Q: What does HSE06 give for TmLuCl6 (space group R-3) (remark: 4f levels left out)?
A: The calculated Eg^dir is 6.42 eV.

Task: estimate the HSE06 result for Li3CuHgZnSnSiS8 (space group P1).
Answer: calculated Eg^dir 2.37 eV and calculated band-gap energy (incl. SOC) 2.37 eV

Q: What does r²SCAN give for Sn6Al3PtPd5Ni3Hf9Li3 (space group Cm, monoclinic)?
A: The volume is 18.2 A^3/atom.

Task: estimate the r²SCAN result for CuNi (space group R-3m, rhombohedral) (remark: the magnetic order is undecided).
Answer: maximum local magnetic moment 0.70 μ_B, μ_0M_s 0.00 T, magnitude of the spin polarisation P at the Fermi energy 0.00 % and energy change from FM to the most stable non-FM ordering 0.0 meV per magnetic atom

Q: What does r²SCAN give for RhSrAs (space group P213, cubic)?
A: The calculated density is 6.34 g cm⁻³, the energy relative to the most stable decomposition products is -48 meV per atom, the cohesive energy (E_coh) is 4.37 eV per atom and the Fermi-level density of states is 0.23 per eV per atom.

Q: What does r²SCAN give for Ru2Sc3BaGe (space group I4/mmm, tetragonal)?
A: The volume is 21.6 A^3/atom.

Task: estimate the r2SCAN+rVV10 result for Be4HgTe5 (space group I-4, tetragonal).
Answer: volume 24.5 A^3/atom

Task: estimate the r²SCAN result for the (100) surface of YCuSe2 (space group Pnma).
Answer: specific surface energy 0.48 J/m²

Q: What does r²SCAN give for a dilute O solute in VMoC (space group Pnma)?
A: The ΔH_sol(O on C site) is -2.03 eV, the E_sol(O_C) at the solubility limit is 1.80 eV and the misfit volume of substitutional oxygen on the carbon sublattice is -1.0 Å³.

Q: What does r²SCAN give for GeV2O6H2 (space group Pnma, orthorhombic)?
A: The magnetization M is 0.00 μ_B/atom.

Q: What does r2SCANh give for MgHfGe3O9 (space group R-3)?
A: The magnetization M is 0.00 μ_B/atom.

Q: What does r²SCAN give for V16RbS4 (space group Cmmm, orthorhombic)?
A: The volume is 15.7 A^3/atom.